Simulation summary

crystal; space group; functional; result
In2 O6 Ra3; I4/mmm; r2SCAN; valence-band separation Ev1 − Ev2 0.00 eV
Ag9 Ga2 Sn1; P4/mmm; r2SCAN; V/N 18 Å3/atom
Hf2 Mo1 Zn1; P4/mmm; r2SCAN; "imaginary part of the dielectric constant due to interband transitions at 0.5 eV 72; imaginary part of the dielectric constant due to interband transitions at 0.75 eV 39; imaginary part of the dielectric constant due to interband transitions at 1 eV 23; imaginary part of the dielectric constant due to interband transitions at 1.25 eV 21; imaginary part of the dielectric constant due to interband transitions at 1.5 eV 19; imaginary part of the dielectric constant due to interband transitions at 2 eV 17"
Ce1 I6 Y2; C2/m; r²SCAN+rVV10; "shortest Y–I bond length 3.02 Å; shortest Ce–I bond length 3.24 Å"
Ge6 Mn6 Sc1; P6/mmm; r2SCAN; "Drude plasma frequency 2.06 eV; root mean square (RMS) electron velocity on the Fermi surface 3.23 ×10⁵ m/s; resistivity–mean free path product (ρλ) 39.2 ×10⁻¹⁶ Ω m²; smallest intraband plasma frequency 1.29 eV; largest principal value of ωp 2.35 eV; resistivity × MFP along the best axis 30.6 ×10⁻¹⁶ Ω m²"
Tb3 Tl5; Cmcm; r2SCAN; heat of formation -0.4 eV per atom
Hf1 Rh6 Zr5; C2/m; r2SCAN; "C11 252 GPa; C12 148 GPa; C13 119 GPa; C22 252 GPa; C23 163 GPa; C33 231 GPa"
LiZrCl4; P2/m; r²SCAN+rVV10; V/N 22 Å3/atom